When La4SOSe4 [Amm2] is calculated with GGA-PBEsol, the mean distance from O to its 4 nearest neighbours is 2.495 Å.